Simulation summary

Q: What does AM05 give for LiCu3 [Pm-3m, no. 221]?
A: The computed band gap is 0.00 eV.

Q: What does PBEsol give for Mo2ZrCN2 [P3m1, no. 156]?
A: The ρλ perpendicular to the c-axis is 7.104 10⁻¹⁶ Ω m², the ρ0λ along c is 20.68 10⁻¹⁶ Ω m², the VRH Poisson's ratio is 0.334, the longitudinal sound velocity vl (polycrystalline) is 7.412 km s⁻¹, the aggregate shear-wave velocity VS is 3.702 km s⁻¹ and the Debye temperature ΘD from the average sound velocity is 562.1 K.